First-principles data

Compound; Space group; Functional; Computed excess of the least direct gap over the band gap, by the optimally tuned hybrid [eV]
BiMgZnInO6; R3, No. 146; an optimally tuned hybrid (PBE-based, with a spin-orbit correction); 0.14
HgCdS2; I-42d, No. 122; an optimally tuned hybrid (PBE-based, with a spin-orbit correction); 0.00
rutile germanium dioxide; P42/mnm, No. 136; an optimally tuned hybrid (PBE-based, with a spin-orbit correction); 0.00
NH4NaLi2Lu3Be2F17; R3, No. 146; an optimally tuned hybrid (PBE-based, with a spin-orbit correction); 0.08